Compound; Symmetry; System; Method; Solution energy of C on the N site [eV]; N-site substitutional solution enthalpy of C at solute saturation [eV]; Misfit volume of substitutional carbon on the nitrogen sublattice [Å3]
zeta-Mn₂N; Pbcn, #60; dilute C impurity; r2SCAN; -0.03; 0.21; -0.8